Calculated properties

Calculations on InSbGeTe4 in R3m with DFT-HSE06 (remark: doubtful: it includes the strain energy of another functional's geometry) yield an energy of formation of -0.18 eV per atom.
With N12, we obtain for In8P3Sb5 in Cm an energy of formation of -0.05 eV per atom.
Calculations on Ba₂SrCaSe₃S in #6 with r²SCAN-L (remark: doubtful: it includes the strain energy of another functional's geometry) yield an energy of formation of -2.26 eV per atom.
With revTPSS, we obtain for Cs₂KMoCl₆ in #225 (remark: doubtful: it includes the strain energy of another functional's geometry) an energy of formation of -1.62 eV per atom.
Calculations on Sn₅S₈Se₂ in #12 with r²SCAN+D3(BJ)-ATM yield an energy of formation of -0.55 eV per atom.
Calculations on Cs₄Cu₃NiAs₄ in #1 with DFT-HSE06 (remark: doubtful: it includes the strain energy of another functional's geometry) yield an energy of formation of -0.34 eV per atom.
With MACE-MPA-0 (machine-learned potential), we obtain for Ta5Pt in Cmmm an energy of formation of -0.24 eV per atom.
With DFT (LDA), we obtain for Ti3Mo2Pt in P4/mmm (remark: doubtful: it includes the strain energy of another functional's geometry) an energy of formation of -0.44 eV per atom.
With MACE-MPA-0 (machine-learned potential), we obtain for HfSn₂GeO₈ in #65 an energy of formation of -2.24 eV per atom.
With MACE-MPA-0 (machine-learned potential), we obtain for Sn2S3Te in Pmc21 (remark: doubtful: it includes the strain energy of another functional's geometry) an energy of formation of -0.29 eV per atom.
With DFT-PBEsol, we obtain for TaV₂N in #12 an energy of formation of -0.85 eV per atom.
With PET-OMAD-S (machine-learned potential), we obtain for MgHgTe2 in I-42d an energy of formation of -0.47 eV per atom.